Simulation summary

At the optB86b-vdW level, Co2 Li1 Zr2 (No. 71) (remark: doubtful: the average over energy may be far from the value at the Fermi level itself, and can even change the other way) shows a density of states within about 0.2 eV of the Fermi level of 0.800 states/eV per atom.
At the TASK level, Mo2 Ta2 W3 (No. 166) shows a density of states within about 0.2 eV of the Fermi level of 0.366 states/eV per atom.
According to DFT (r2SCAN), hcp Cd (P63/mmc) (at 3 GPa) has a density of states within about 0.2 eV of the Fermi level of 0.242 states/eV per atom.
At the DFT (r2SCAN) level, Fe3 Ni1 O6 (No. 65) (uniaxial ε_[001] = -4.5%, ε$_⊥$ = 0) shows a density of states within about 0.2 eV of the Fermi level of 0.230 states/eV per atom, a spin polarisation near the Fermi level of -35.16 %, a largest spin moment on one atom of 3.824 μB, an energy relative to the unstrained cell of 22.84 meV/atom and a uniaxial stress, positive in tension of -16.23 GPa.
According to OFR2, Au2 C1 N1 Rh2 Sr4 (No. 139) has a density of states within about 0.2 eV of the Fermi level of 0.313 states/eV per atom.
At the MS-PBEl level, Ti$_2$InN MAX phase shows a density of states within about 0.2 eV of the Fermi level of 0.507 states/eV per atom.
According to DFT (LDA), hexagonal close-packed Ru has a density of states within about 0.2 eV of the Fermi level of 0.779 states/eV per atom and a mean Fermi velocity of 6.694 10⁵ m/s.
According to LAK, In1 Ta7 (No. 65) (under 9 GPa) has a density of states within about 0.2 eV of the Fermi level of 0.717 states/eV per atom.
At the DFT (r2SCAN) level, MgCu2-type PuAl$_2$ (remark: not the ground state) shows a density of states within about 0.2 eV of the Fermi level of 0.865 states/eV per atom, a spin polarisation near the Fermi level of 63.93 % and a largest spin moment on one atom of 5.226 μB.
At the HSE12 level, Pd3In (Pm-3m) (+3.6% biaxial strain in the (110) plane) shows a density of states within about 0.2 eV of the Fermi level of 0.309 states/eV per atom and a mean Fermi velocity of 8.159 10⁵ m/s.
According to MS0, Ca1 N5 Zr4 (No. 87) has a density of states within about 0.2 eV of the Fermi level of 0.250 states/eV per atom.
At the DFT (LDA) level, S2 Se4 W2 Zr1 (No. 156) shows a density of states within about 0.2 eV of the Fermi level of 0.176 states/eV per atom.
According to DFT (PBEsol), Ba2Sb3AsP2 (P1) has a density of states within about 0.2 eV of the Fermi level of 0.066 states/eV per atom.
At the hybrid DFT (HSE06) level, Ru1 Y1 (No. 166) shows a density of states within about 0.2 eV of the Fermi level of 0.559 states/eV per atom, a mean Fermi velocity of 6.588 10⁵ m/s, a shear modulus (Hill average) of 28.80 GPa, a Young's modulus (Hill average) of 79.09 GPa, an energy relative to the CsCl type structure of 413.2 meV/atom and a Poisson's ratio (Hill average) of 0.373.
According to DFT (r2SCAN), Ta3Si5Ge (C2) has a density of states within about 0.2 eV of the Fermi level of 0.335 states/eV per atom, a shear modulus (Hill average) of 150.3 GPa, a Young's modulus (Hill average) of 357.1 GPa, a Poisson's ratio (Hill average) of 0.188, a longitudinal speed of sound in a polycrystal of 6.413 km/s and a transverse speed of sound in a polycrystal of 3.977 km/s.
According to DFT (LDA), HfZrAl (P63/mmc) has a density of states within about 0.2 eV of the Fermi level of 0.929 states/eV per atom.
According to DFT (PBEsol), Ba1 Ni1 O5 Yb2 (No. 71) (remark: 4f moments left out) has a density of states within about 0.2 eV of the Fermi level of 0.300 states/eV per atom, a spin polarisation near the Fermi level of -67.36 % and a largest spin moment on one atom of 0.880 μB.
According to hybrid DFT (HSE06), Bi1 In1 S2 (No. 166) (+2.4% isotropic strain within the (0001) plane) has a density of states within about 0.2 eV of the Fermi level of 0.128 states/eV per atom.
At the DFT (PBEsol) level, Sb1 V3 (No. 223) (with the lattice vectors of Nb$_3$Sb) shows a density of states within about 0.2 eV of the Fermi level of 0.883 states/eV per atom.
At the DFT (r2SCAN) level, YPd2Pb2 (I4/mmm) shows a density of states within about 0.2 eV of the Fermi level of 0.507 states/eV per atom.
At the rev-vdW-DF2 level, TiPt2Se6 (C2/m) shows a density of states within about 0.2 eV of the Fermi level of 0.253 states/eV per atom.
According to DFT (LDA), Bi4 S2 Se1 (No. 166) has a density of states within about 0.2 eV of the Fermi level of 0.157 states/eV per atom.
At the DFT (PBEsol) level, Ni3 V1 (No. 194) shows a density of states within about 0.2 eV of the Fermi level of 0.865 states/eV per atom.
At the DFT (PBEsol) level, GdAg2Zn (C2/c) shows a density of states within about 0.2 eV of the Fermi level of 0.553 states/eV per atom, a spin polarisation near the Fermi level of -18.02 % and a largest spin moment on one atom of 6.975 μB.